{"compound": "GaAl₃As₂Sb₂", "space_group": "P3m1", "method": "GGA-PBEsol", "cell volume per atom [A^3/atom]": 25.9}
{"compound": "VCrRu₂", "space_group": "P4/mmm", "method": "r²SCAN", "cell volume per atom [A^3/atom]": 13.4}
{"compound": "MnCoNi2", "space_group": "I4/mmm", "method": "GGA-PBEsol", "cell volume per atom [A^3/atom]": 10.6}
{"compound": "InGa₂As₂Sb", "space_group": "P1", "method": "GGA-PBEsol", "remark": "doubtful: it relaxed to a cell whose proportions differ from the given one's by over 8%", "cell volume per atom [A^3/atom]": 26.3}